First-principles data

amorphous Hf33Al30Y24Ta13 oxide; r2SCAN+rVV10 (remark: a learned potential made the glass); ε∞ 3.85; static dielectric constant ε0 16.2
La-O-N glass (N/(N+O) = 0.21); r2SCAN+rVV10 (remark: a learned potential made the glass); ε∞ 4.97; static dielectric constant ε0 27.6
AlMgOx glass (Al:Mg = 73:27); r2SCAN+rVV10 (remark: a learned potential made the glass); ε∞ 2.75; static dielectric constant ε0 8.12
SiAlZnLaOx glass (Si:Al:Zn:La = 47:25:16:12); r2SCAN+rVV10 (remark: a learned potential made the glass); ε∞ 2.73; static dielectric constant ε0 8.35
amorphous La46Si35Ti19 oxide; r2SCAN+rVV10 (remark: a learned potential made the glass); ε∞ 3.66; static dielectric constant ε0 16.4
Ge–Te–S glass (34 at.% Ge, 30 at.% Te and 36 at.% S); r2SCAN+rVV10 (remark: a learned potential made the glass); ε∞ 8.84; static dielectric constant ε0 14.4
Al-La-Y-O-N glass (cation ratio Al:La:Y = 86:8:6, N/(N+O) = 0.3); r2SCAN+rVV10 (remark: a learned potential made the glass); ε∞ 3.48; static dielectric constant ε0 10.6
TaZrOx glass (Ta:Zr = 61:39); r2SCAN+rVV10 (remark: a learned potential made the glass); ε∞ 4.38; static dielectric constant ε0 19.7
SiAlOx glass (Si:Al = 72:28); r2SCAN+rVV10 (remark: a learned potential made the glass); ε∞ 2.27; static dielectric constant ε0 4.72
hafnium silicon oxide glass (Si/(Hf+Si) = 0.34); r2SCAN+rVV10 (remark: a learned potential made the glass); ε∞ 3.51; static dielectric constant ε0 12.3
AlSiBaOx glass (Al:Si:Ba = 41:35:24); r2SCAN+rVV10 (remark: a learned potential made the glass); ε∞ 2.64; static dielectric constant ε0 8.72
Ge–As–S glass (40 at.% Ge, 25 at.% As and 35 at.% S); r2SCAN+rVV10 (remark: a learned potential made the glass); ε∞ 10.8; static dielectric constant ε0 16.7
HfLaOx glass (Hf:La = 92:8); r2SCAN+rVV10 (remark: a learned potential made the glass); ε∞ 4.43; static dielectric constant ε0 21.6
HfAlLaZrOx glass (Hf:Al:La:Zr = 33:29:25:13); r2SCAN+rVV10 (remark: a learned potential made the glass); ε∞ 3.88; static dielectric constant ε0 17.7
As–Sb–Se glass (19 at.% As, 42 at.% Sb and 39 at.% Se); r2SCAN+rVV10 (remark: a learned potential made the glass); ε∞ 14.7; static dielectric constant ε0 30.1
Zr-doped HfO2 glass (5 cation % Zr); r2SCAN+rVV10 (remark: a learned potential made the glass); ε∞ 4.43; static dielectric constant ε0 20.2
As–Se glass (35 at.% As and 65 at.% Se); r2SCAN+rVV10 (remark: a learned potential made the glass); ε∞ 8.36; static dielectric constant ε0 12.2
amorphous Si58N42 at 2.467 g/cm³; r2SCAN+rVV10 (remark: a learned potential made the glass); ε∞ 7.79; static dielectric constant ε0 11.5
AlGeSrOx glass (Al:Ge:Sr = 53:36:11); r2SCAN+rVV10 (remark: a learned potential made the glass); ε∞ 2.91; static dielectric constant ε0 9.31
SiLaAlOx glass (Si:La:Al = 56:36:8); r2SCAN+rVV10 (remark: a learned potential made the glass); ε∞ 3.01; static dielectric constant ε0 11.9
amorphous Si87Ge13 oxide; r2SCAN+rVV10 (remark: a learned potential made the glass; the cells have voids); ε∞ 2.19; static dielectric constant ε0 4.02
Si-B-O-N glass (cation ratio Si:B = 80:20, N/(N+O) = 0.69); r2SCAN+rVV10 (remark: a learned potential made the glass); ε∞ 3.48; static dielectric constant ε0 6.82
amorphous Hf79Zr11Lu10 oxide; r2SCAN+rVV10 (remark: a learned potential made the glass); ε∞ 4.36; static dielectric constant ε0 19.4
Ge–As–Sb–Se glass (12 at.% Ge, 31 at.% As, 9 at.% Sb and 48 at.% Se); r2SCAN+rVV10 (remark: a learned potential made the glass); ε∞ 9.07; static dielectric constant ε0 14.0